Computed values

CHCO(a) → CH(a) + CO(a) on the rhodium (111) surface; harmonic transition-state theory on optB88-vdW//rev-vdW-DF2 (remark: the same calculation in rev-vdW-DF2 missed its lab check on barriers); log₁₀ of the forward rate constant kf (s⁻¹) at 200 °C: 10.1; log₁₀ of the forward rate constant kf (s⁻¹) at 300 °C: 10.6; log₁₀ of the forward rate constant kf (s⁻¹) at 400 °C: 11.0; log10 of the site-normalized backward rate constant in s⁻¹ at unit coverages, 300 °C: 0.6
loss of one H atom from adsorbed CH2NH2 to the surface, forming CH2NH* and H*, on Al-terminated Al3Ti(110); harmonic transition-state theory on RPBE//rev-vdW-DF2; log₁₀ of the forward rate constant kf (s⁻¹) at 200 °C: 1.0; log₁₀ of the forward rate constant kf (s⁻¹) at 300 °C: 3.0; log₁₀ of the forward rate constant kf (s⁻¹) at 400 °C: 4.5; log10 of the site-normalized backward rate constant in s⁻¹ at unit coverages, 300 °C: 6.7